{"formula": "Fr3MoS4", "sg": "Pmmn, No. 59", "xc": "r2SCAN+rVV10", "net magnetic moment μ [μB per atom]": 0.1}